First-principles data

r2SCAN-D4//ωB97X-D3(BJ) gives the gas-phase dissociative electron attachment e⁻ + RuEt(CO)2 → RuEt(CO)⁻ + CO (remark: not checked against measurements; a ground state's spin is unsure) a thermochemical threshold E$_{th}$(0 K) of 1.21 eV.
r2SCAN-D4//ωB97X-D3(BJ) gives the gas-phase dissociative electron attachment e⁻ + InMe2(nPr) → InMe2⁻ + nPr (remark: not checked against measurements) a thermochemical threshold E$_{th}$(0 K) of 1.06 eV.
r2SCAN-D4//ωB97X-D3(BJ) predicts that the gas-phase dissociative ionization e⁻ + Al(CF3)Cl2 → Al(CF3)Cl + Cl⁺ + 2 e⁻ (remark: not checked against measurements) has a thermochemical threshold E$_{th}$(0 K) of 17.93 eV.
PBE0-D3(BJ)//ωB97X-D3(BJ) gives dissociative electron attachment to gas-phase IrF(NH$_2$) forming NH$_2$⁻ and IrF (remark: not checked against measurements; includes a large, rough spin-orbit shift; a ground state's spin is unsure) a thermochemical threshold E$_{th}$(0 K) of 3.19 eV.
B2GP-PLYP-D3(BJ)//ωB97X-D3(BJ) predicts that the gas-phase dissociative ionization e⁻ + ZnH(NEt2) → Zn(NEt2)⁺ + H + 2 e⁻ (remark: not checked against measurements) has a thermochemical threshold E$_{th}$(0 K) of 10.53 eV.
B2GP-PLYP-D3(BJ)//ωB97X-D3(BJ) predicts that dissociative electron ionisation of an isolated FeBr(CO)$_3$ molecule giving neutral Fe(CO)$_3$, Br⁺ and 2 outgoing electrons (remark: not checked against measurements; a ground state's spin is unsure; spin-contaminated) has a thermochemical threshold E$_{th}$(0 K) of 14.76 eV.
r2SCAN-D4//ωB97X-D3(BJ) gives the gas-phase dissociative ionization e⁻ + GaCl(OEt) → Ga(OEt)⁺ + Cl + 2 e⁻ (remark: not checked against measurements) a thermochemical threshold E$_{th}$(0 K) of 11.17 eV.
r2SCAN-D4//ωB97X-D3(BJ) predicts that the gas-phase ion-pair formation e⁻ + NbOBr3 → NbOBr2⁺ + Br⁻ + e⁻ (remark: not checked against measurements) has a thermochemical threshold E$_{th}$(0 K) of 8.98 eV.